Task: estimate the r2SCAN+rVV10 result for rhombohedral Al2Ga2Ge4TeSe3 [R3m].
Answer: formation energy -0.5 eV/atom

Q: What does DFT-r2SCAN give for monoclinic Nd6O7Se2(001) surface [P2/m]?
A: The surface energy is 0.7 J/m2.

Q: What does r2SCAN+D4 give for trigonal ZrHf2Se6 [P-3m1]?
A: The formation energy is -1.6 eV/atom.

Task: estimate the the study of a defect (r2SCAN, against HSE06's band edges, with one trapped carrier's self-interaction removed) result for Na on Ca's site in RbCaAgSnO4 [P21/m].
Answer: defect's formation energy in mid-gap, under the growth that favours it 0.29 eV

Task: estimate the r2SCAN+rVV10 result for HfGe2MoTe3O2F16 [P1].
Answer: formation energy -2.5 eV/atom

Q: What does r2SCAN+rVV10 give for Ta5S2 [I4/mmm]?
A: The volume is 17 Å³/atom.

Task: estimate the DFT-r2SCAN result for orthorhombic Hg9Rh12Ru3Pr4B8 [Cmmm].
Answer: volume 16 Å³/atom

Q: What does DFT-r2SCAN give for cubic Co21Sc2B6(100) surface [Fm-3m]?
A: The surface energy is 2.5 J/m2.